Calculated properties

With rev-vdW-DF2, we obtain for the reaction cyclo[CCCH2CH2CH(O)CCH2CH]* + O* → cyclo[CCCH2CH2CH(O)CCHCH]* + OH* on Ir(100) (remark: not checked against measurements) an energy change of the surface reaction, each species adsorbed on its own of -0.16 eV. With rev-vdW-DF2 on r2SCAN+rVV10 geometries, we obtain for the reaction Si-O + NH3 → Si-NH2 + H-O of one molecule with one Si-O bond in amorphous La2Si2O7 (lowest found in a search over such bonds) (remark: the same calculation in r2SCAN+rVV10 missed its lab check on reaction energies; a learned potential made the glass; the search is unsure in glasses with a metal) a reaction energy ΔE referenced to the isolated molecule and the bare glass, negative if favorable of -0.13 eV. Calculations on the elementary step Al(N(CH3)2)(Cp)* → Al(Cp)* + N(CH3)2* on the Al/Ru termination of RuAl(110) with RPBE//rev-vdW-DF2 (remark: this method puts whole depositions too far uphill; an adsorbate's ring lies on the surface, and has nearly left its metal) yield an energy change of the surface reaction, each species adsorbed on its own of 0.67 eV. Calculations on the reaction SiFCH3* → SiCH3* + F* on Si-terminated C49-TiSi2(021) (axes a < c < b) with r2SCAN+rVV10//rev-vdW-DF2 (remark: not checked against measurements) yield an energy change of the surface reaction, each species adsorbed on its own of -0.22 eV. With RPBE//rev-vdW-DF2, we obtain for CHNH* → CNH* + H* on η2-CuAl(001) (Al/Cu-terminated, axis convention b < c < a) (remark: not checked against measurements) an energy change of the surface reaction, each species adsorbed on its own of 1.35 eV. With RPBE//r2SCAN+rVV10, we obtain for the reaction O-H* + VCl4 → O-VCl3* + HCl (first ligand exchange) on hydroxylated monoclinic HfO2(-111), with 2.3 terminal OH and 2.3 bridging OH per nm² (1.31 nm² cell) (remark: not checked against measurements) a reaction energy ΔE, separated reactants → separated products, at the most favorable site found of -0.62 eV. With r2SCAN+rVV10//rev-vdW-DF2, we obtain for the reaction Si2H6* → 2 SiH3* on Ru/Si-terminated CsCl-type RuSi(110) precovered with 3.1 PF3 per nm² (0.97 nm² surface supercell) (remark: not checked against measurements; an adsorbate has partly split; it may split as it lands) an energy change of the surface reaction, each species adsorbed on its own of -0.15 eV. Calculations on the etch step F(g) → F (on the site's own Si), with the surface's Si-Si (the named bond) parted (the first reaction of F• near the Si-Si back bond of (*Si)2SiCl2; once the site has reacted with 1 Cl2) on Si(100)-(2×1):Cl with one Cl on each dimer atom (surface unit cell of 1.18 nm²) with HSE06-D3(BJ)//r2SCAN+rVV10 with a CCSD(T) cluster correction (remark: not checked against measurements; includes the strain of a crowded layer; its electronic state is in doubt) yield a ΔE_rxn (separated reactants → product) of -4.44 eV. Calculations on the reaction Hf(NH3)Cl4* → Hf(NH3)Cl3* + Cl* on Hf/N-terminated HfN(100) with r2SCAN+rVV10//rev-vdW-DF2 (remark: this method puts whole depositions too far uphill) yield an energy change of the surface reaction, each species adsorbed on its own of 0.69 eV. With optB88-vdW//rev-vdW-DF2, we obtain for the reaction ZrCpCl2* + Al(CH3)2Cl2* → Zr(CH3)CpCl2* + Al(CH3)Cl2* on Al-terminated D023-ZrAl3(110) (remark: this method puts whole depositions too far uphill) an energy change of the surface reaction, each species adsorbed on its own of 0.15 eV. Calculations on the bond scission of adsorbed SiHF3 that gives SiF3* and H* on platinum (111) with r2SCAN+rVV10//rev-vdW-DF2 (remark: not checked against measurements) yield an energy change of the surface reaction, each species adsorbed on its own of -1.79 eV. Calculations on CH3OH* → CH3O* + H* on Cp-precovered Ru(0001) (1.9 Cp/nm²) (1.59 nm² surface supercell) with RPBE//rev-vdW-DF2 (remark: not checked against measurements) yield an energy change of the surface reaction, each species adsorbed on its own of -0.49 eV.